- MnPd4Pt in Cmmm: r²SCAN site moments (Mn) 4.14 μB, site moments (Pt) 0.36 μB
- Ba2BiPtO6 in Fm-3m: r²SCAN site moments (Pt) 0.20 μB, site moments (O) 0.05 μB
- Y5Ge2Bi in I4/mcm: r²SCAN site moments (Ge) -0.04 μB, site moments (Bi) -0.05 μB
- Ba2RhPd4Sb3 in P-4m2: r²SCAN site moments (Rh) 0.76 μB
- Li2YbVF8 in I-4: r2SCAN+U site moments (Yb) -0.95 μB, site moments (V) 1.62 μB
- K2PbCuF8 in P-1: r²SCAN site moments (Cu) 0.73 μB
- Zr2Co3Pt in R-3m: r²SCAN site moments (Zr) -0.29 μB, site moments (Co) 1.63 μB, site moments (Pt) -0.05 μB
- Ca8Zn3CoSi8O28 in P-4: r2SCAN+U site moments (Co) 2.50 μB
- WNi6Rh2 in C2/m: r²SCAN site moments (W) -0.12 μB, site moments (Rh) 0.22 μB
- CdScPuO6 in P-31c: r2SCAN+U site moments (Pu) 1.24 μB, site moments (O) -0.08 μB
- Pd2PtAu in P4/mmm: r²SCAN site moments (Pd) 0.29 μB, site moments (Pt) 0.39 μB
- CsZn2PuBr8 in R-3: r2SCAN+rVV10 site moments (Pu) 4.81 μB